First-principles data

[GGA-PBEsol] CrGaV2O8 in C2/m (remark: doubtful): hole effective mass mh* harmonically averaged over directions = 3.771 m_0
[r²SCAN+D3(BJ)] monoclinic FrCsIn2S4 in No. 5: hole effective mass mh* harmonically averaged over directions = 1.393 m_0, max. Γ phonon freq. (computed cell) = 346.1 cm^-1
[r²SCAN] tetragonal CsAgCdTe2 in No. 119: hole effective mass mh* harmonically averaged over directions = 0.483 m_0
[r²SCAN+rVV10] Sb2S2Te in R3m: hole effective mass mh* harmonically averaged over directions = 0.308 m_0
[LAK] trigonal GaBNP in No. 156: hole effective mass mh* harmonically averaged over directions = 0.390 m_0
[r²SCAN+D3(BJ)] cubic Cd6ZrO8 in No. 225: hole effective mass mh* harmonically averaged over directions = 0.848 m_0
[GGA-PBEsol] tetragonal Al2TeSe4 in No. 87: hole effective mass mh* harmonically averaged over directions = 0.867 m_0, Hill shear modulus = 21.90 GPa, Hill-averaged Young's modulus = 50.29 GPa, C11 = 51.24 GPa, C12 = -4.56 GPa
[r²SCAN+rVV10] triclinic ordered InAl0.5Ga0.5BP3 in No. 1: hole effective mass mh* harmonically averaged over directions = 0.267 m_0, enthalpy of mixing ΔH_mix from the Cm end members InGaBP3 and InAlBP3 = 0.148 meV atom⁻¹
[r²SCAN] Ca6Se3TeS2 in C2/m: hole effective mass mh* harmonically averaged over directions = 0.468 m_0, max. Γ phonon freq. (computed cell) = 261.6 cm^-1, enthalpy of mixing ΔH_mix from the R-3m end members Ca2SeTe and Ca2SeS = 20.14 meV atom⁻¹
[vdW-DF-cx] orthorhombic Ga2Al2N3P in No. 35 (remark: doubtful: the gap is so narrow that the bands may be inverted): hole effective mass mh* harmonically averaged over directions = 0.336 m_0
[GGA-PBEsol] Pd3MgO6 in Cmmm (remark: doubtful): hole effective mass mh* harmonically averaged over directions = 1.370 m_0
[HLE16] Pb2Hg3Te5 in I-4m2: hole effective mass mh* harmonically averaged over directions = 0.532 m_0
[r²SCAN+rVV10] monoclinic PoCl in No. 12: hole effective mass mh* harmonically averaged over directions = 0.846 m_0
[r²SCAN] Sr2ZrTiO6 in C2/m (remark: doubtful): hole effective mass mh* harmonically averaged over directions = 1.952 m_0
[DFT-LDA] orthorhombic Cs2HgClBr3 in No. 71: hole effective mass mh* harmonically averaged over directions = 0.597 m_0, Hill shear modulus = 6.30 GPa, Hill-averaged Young's modulus = 17.29 GPa, polycrystalline Poisson's ratio ν (Hill average) = 0.372, speed of sound (longitudinal, polycrystalline) = 2.495 km s⁻¹
[r²SCAN] orthorhombic Ga2BiSbO8 in No. 65: hole effective mass mh* harmonically averaged over directions = 1.399 m_0
[optB88-vdW] rhombohedral Cs2Rb2CdP2 in No. 166: hole effective mass mh* harmonically averaged over directions = 1.228 m_0
[DFT-LDA] KAgCdS2 in P2/c: hole effective mass mh* harmonically averaged over directions = 0.877 m_0
[GGA-PBEsol] rhombohedral Cd3Be2S4Se in No. 160: hole effective mass mh* harmonically averaged over directions = 0.346 m_0, Hill shear modulus = 20.24 GPa, Hill-averaged Young's modulus = 55.01 GPa, C11 = 85.04 GPa, C12 = 45.30 GPa
[DFT-LDA] rhombohedral Sc2BaSnO6 in No. 146 (remark: doubtful): hole effective mass mh* harmonically averaged over directions = 2.580 m_0
[MS0] monoclinic Al4SnO8 in No. 12: hole effective mass mh* harmonically averaged over directions = 4.064 m_0
[r²SCAN+D4] Ca2In2O5 in I-42m: hole effective mass mh* harmonically averaged over directions = 1.690 m_0
[r²SCAN] rhombohedral Ga3AlBP5 in No. 160: hole effective mass mh* harmonically averaged over directions = 0.261 m_0
[TASK] Ra3SrSe4 in Cmmm (remark: doubtful): hole effective mass mh* harmonically averaged over directions = 0.627 m_0
[GGA-PBEsol] Pb6HgSe3Te4 in R3m (remark: doubtful: the gap is so narrow that the bands may be inverted): hole effective mass mh* harmonically averaged over directions = 0.186 m_0
[r²SCAN] triclinic Li2MgSiSe3S in No. 1: hole effective mass mh* harmonically averaged over directions = 1.133 m_0
[TASK] Sr2SnTe3 in Immm: hole effective mass mh* harmonically averaged over directions = 0.367 m_0
[HSE06+D3(BJ)] PN2Cl5 in P1 (remark: doubtful): hole effective mass mh* harmonically averaged over directions = 5.705 m_0
[GGA-PBEsol] trigonal Cs4SnPb3Sb4 in No. 156: hole effective mass mh* harmonically averaged over directions = 0.243 m_0, Hill shear modulus = 10.74 GPa, Hill-averaged Young's modulus = 27.51 GPa, C11 = 41.06 GPa, C12 = 13.38 GPa, C13 = 14.23 GPa
[HLE17] SrSnF6 in Fm-3m (remark: doubtful): hole effective mass mh* harmonically averaged over directions = 8.252 m_0
[r²SCAN] cubic LiZrIrSn in No. 216: hole effective mass mh* harmonically averaged over directions = 0.638 m_0
[r²SCAN+D3(BJ)-ATM] trigonal InSiO3 in No. 162: hole effective mass mh* harmonically averaged over directions = 1.020 m_0, max. Γ phonon freq. (computed cell) = 887.4 cm^-1